According to r2SCAN, Al2 Ba1 O8 Zr2 (#147) has a volume of 17.8 Å3/atom.

According to mTASK, Al1 Mg1 Sb1 Te4 (#82) has a theoretical energy band gap of 0.77 eV.

At the r2SCAN level, Mo1 Ti5 (#191) shows a ΔHf of 0.04 eV/atom.

At the WC level, In1 Nb1 Ru1 Sc1 (#99) shows a theoretical energy band gap of 0.00 eV.